DFT results

La2MgAg [No. 123] | r²SCAN | permittivity at 633 nm (ε1): -7.3 | permittivity at 633 nm (ε2): 14
Ir7Pt [Fm-3m] | r²SCAN | permittivity at 633 nm (ε1): -24 | permittivity at 633 nm (ε2): 34
TiPd2Pt5 [Pbam] | r²SCAN | permittivity at 633 nm (ε1): -18 | permittivity at 633 nm (ε2): 36
ScPt5 [No. 12] | r²SCAN | permittivity at 633 nm (ε1): -2.8 | permittivity at 633 nm (ε2): 24
Ba3Ir4In4 [I-43m] | r²SCAN | permittivity at 633 nm (ε1): -0.07 | permittivity at 633 nm (ε2): 15
Ca2Rh3PdAs4 [No. 115] | r²SCAN | permittivity at 633 nm (ε1): -4.9 | permittivity at 633 nm (ε2): 8.7
MoRh6Pt [P4/mmm] | r²SCAN | permittivity at 633 nm (ε1): -24 | permittivity at 633 nm (ε2): 42
Pt2SbS6 [No. 12] | r2SCAN+rVV10 | permittivity at 633 nm (ε1): 17 | permittivity at 633 nm (ε2): 5.0
SrLaAu2 [No. 225] | r²SCAN | permittivity at 633 nm (ε1): -9.3 | permittivity at 633 nm (ε2): 8.7
Au5In [No. 65] | r²SCAN | permittivity at 633 nm (ε1): -13 | permittivity at 633 nm (ε2): 8.6
ordered Hf2In0.5Al0.5N [No. 187] | r²SCAN | permittivity at 633 nm (ε1): 4.2 | permittivity at 633 nm (ε2): 19
La2RhCu3Sn4 [No. 115] | r²SCAN | permittivity at 633 nm (ε1): -4.6 | permittivity at 633 nm (ε2): 18
Sr3Zn2Si4 [C2/m] | r²SCAN | permittivity at 633 nm (ε1): 11 | permittivity at 633 nm (ε2): 12
La2IrAl8 [No. 123] | r²SCAN | permittivity at 633 nm (ε1): -0.52 | permittivity at 633 nm (ε2): 24
Zr5ZnBi3 [No. 193] | r²SCAN | permittivity at 633 nm (ε1): 0.63 | permittivity at 633 nm (ε2): 19
PdAuZn6 [No. 123] | r²SCAN | permittivity at 633 nm (ε1): -19 | permittivity at 633 nm (ε2): 15